DFT results

| compound | symmetry | system | method | remark | result |
|---|---|---|---|---|---|
| PtPdS4Cl4 | No. 2 | - | HSE06+D3(BJ) | - | formation energy from the elements -0.46 eV/atom |
| Al4Cu3Rh | No. 123 | - | MACE-MPA-0 (machine-learned potential) | - | G_VRH 42.63 GPa; Young's modulus (Voigt–Reuss–Hill average) 115.7 GPa; c11 149.4 GPa; c12 125.5 GPa; c13 122.9 GPa; c33 186.4 GPa |
| InSiTe3 | No. 162 | -2.4% uniaxial deformation along [1-100], cell otherwise fixed | r²SCAN+D3(BJ) | without LO-TO splitting | maximum zone-center phonon frequency (no LO-TO splitting) 492 cm^-1 |
| Ni5Ta | No. 65 | - | HSE | - | minimum optical phonon frequency ω_min at the Γ point (imaginary modes negative) 142.1 cm^-1 |